Ca3Au9Sn2 (C2/m) by SG4 -> near-Fermi-level density of states (DOS, window half-width ≈ 0.4 eV) 0.382 states/eV per atom
TaW$_3$S$_7$Te (P3m1), sulfur-site selenium (site 3 of 7), substitution level 1/28 by rev-vdW-DF2 -> near-Fermi-level density of states (DOS, window half-width ≈ 0.4 eV) 0.216 states/eV per atom
Ca$_5$NbN$_4$F$_2$ (Amm2) by DFT-LDA -> near-Fermi-level density of states (DOS, window half-width ≈ 0.4 eV) 0.205 states/eV per atom
Cr$_2$NiB$_2$ (chromium nickel boride) (Immm) by r2SCAN+rVV10 -> near-Fermi-level density of states (DOS, window half-width ≈ 0.4 eV) 0.575 states/eV per atom
Mg-Pt-Al compound Mg$_3$Pt$_3$Al$_2$ (P6$_3$/mcm) by r²SCAN -> near-Fermi-level density of states (DOS, window half-width ≈ 0.4 eV) 0.345 states/eV per atom
Ti-Ir-Rh-Ga compound TiIrRhGa (I$\bar{4}$m2) by GGA-PBEsol -> near-Fermi-level density of states (DOS, window half-width ≈ 0.4 eV) 0.298 states/eV per atom
Ti-Cr-Ga compound TiCrGa$_6$ (P4/mmm) by r²SCAN -> near-Fermi-level density of states (DOS, window half-width ≈ 0.4 eV) 0.312 states/eV per atom, spin polarization ratio near the Fermi energy -15.58 %, maximum site-projected spin moment 2.906 μ_B
Ti-Ir-Co-Al compound TiIrCoAl (F$\bar{4}$3m), iridium-site copper, substitution level 1/8 by r²SCAN -> near-Fermi-level density of states (DOS, window half-width ≈ 0.4 eV) 0.352 states/eV per atom, total magnetization of the cell 9.978 μ_B, maximum site-projected spin moment 1.400 μ_B